First-principles data

[rev-vdW-DF2] reaction MoO₂Br₂* + SiI₃* → MoO₂Br* + SiBrI₃* on the Si-terminated tetragonal MoSi₂(112) surface (remark: further bonds break past the saddle): transition-state Mo–Br bond length for the bond being broken = 3.45 Å, transition-state Br–Si distance for the bond being formed = 2.93 Å, imaginary frequency of the transition state (magnitude, rigid slab) = 72 cm⁻¹, net Bader charge on the adsorbate in the activated complex = -2.33 e, ZPE correction to the forward barrier = -0.02 eV
[rev-vdW-DF2] dissociation of adsorbed MoBr₄ into adsorbed MoBr₃ and Br on N-precovered Mo(110) (8.0 N atoms per nm²), surface cell area 1.12 nm² (remark: the saddle has no imaginary mode on a rigid slab; the layer rearranges into a higher form than its reference, and a lower one may exist): transition-state Mo–Br bond length for the bond being broken = 3.57 Å, net Bader charge on the adsorbate in the activated complex = -0.41 e, ZPE correction to the forward barrier = -0.01 eV